## Hf(NEtMe)4 adsorbed on bare Mo(110), molecular adsorption, coverage 0.65 nm⁻²
rev-vdW-DF2 results
shortest interfacial N-Mo bond, adsorbate N to substrate Mo: 2.30 Å